We ran r²SCAN+U on LuFe₂CrO₆ (P1, No. 1) and found that its largest atomic magnetic moment is 3.94 μ_B, its μ_0M_s is 0.18 T and its energy gain of the FM state over the most stable alternative spin configuration is -148 meV per magnetic atom.

We ran PBEsol on Ti₄MoAl (P3m1, No. 156) and found that its B_0 is 139 GPa.

We ran r²SCAN+rVV10 on W2As3 (C2/m) (no spin) and found that its V/N is 18.5 Å3/atom.

We ran r2SCAN on FePd₆Au (P4/mmm, No. 123) and found that its V/N is 15.0 Å3/atom.

We ran r2SCAN on VMn₄B₃ (I4/mcm, No. 140) and found that its shear modulus μ is 165 GPa and its Young's modulus is 393 GPa.

When Bi2SiSe5 (P21/c) is calculated with r²SCAN+rVV10, the V/N is 29.5 Å3/atom.

We ran r2SCAN on In2WN4 (Pmma) and found that its mass density is 8.30 g cm⁻³ and its E_coh is 4.72 eV/atom.

When FeF₃ (C2, No. 5) is calculated with r²SCAN+U, the magnetic moment is 0.00 μB/atom.

We ran r2SCAN on CoPd₅Pb₄Se₄ (P2/m, No. 10) and found that its shear modulus μ is 25 GPa and its Young's modulus is 65 GPa.

We ran HSEsol on K₂NaSb (P6₃/mmc, No. 194) and found that its V/N is 36.5 Å3/atom.

When FePd₃Ga₄ (R3, No. 146) is calculated with r2SCAN (remark: the magnetic order is undecided), the magnetic moment is 0.00 μB/atom.

When ScTiCoPd₅ (P4/mmm, No. 123) is calculated with r2SCAN (remark: the magnetic order is undecided), the largest atomic magnetic moment is 1.83 μ_B, the μ_0M_s is 0.14 T and the absolute spin polarisation at the Fermi level is 58 %.